crystal & functional & closest C(ads)–Ir(surf) contact [Å] & maximum C–C bond distance in the adsorbate [Å] \\
\hline
CH3CHCHCH2 adsorbed on the Ir(100) surface & rev-vdW-DF2 & 2.13 & 1.51 \\